Simulation summary

* polar orthorhombic zirconium(IV) oxide, Cu_i, atoms exchanged with reservoirs of the pure elements: rev-vdW-DF2 with HSE06 band edges (remark: a lower state may be missing; not checked against measurements) formation energy with Fermi level in mid gap 3.03 eV, most stable charge with Fermi level in mid gap 1 e